## Ni5CuAl2 in I4/mmm
DFT (r2SCAN) results
Ni 3d PDOS per atom integrated over occupied states: 8.9
barycentre of the filled part of the Ni 3d band referenced to the Fermi energy: -1.86 eV
Cu 3d PDOS per atom integrated over occupied states: 9.7
barycentre of the filled part of the Cu 3d band referenced to the Fermi energy: -3.32 eV
Al 3p PDOS per atom integrated over occupied states: 2.4
barycentre of the filled part of the Al 3p band referenced to the Fermi energy: -4.32 eV

## Fe4AuAl5 in P4/mmm
DFT (r2SCAN) results
formation energy per atom: -0.22 eV/atom

## barium gallate in Cc
DFT (r2SCAN) results
hole effective mass at 15° from the c axis: 4.0 mₑ
effective mass of holes in the b direction: 9.6 mₑ
hole effective mass at 15° from the normal to the bc plane: 14 mₑ

## AgPuO3 in Pnma
hybrid DFT (HSE06) results
calculated minimum vertical gap between the valence and conduction bands: 1.87 eV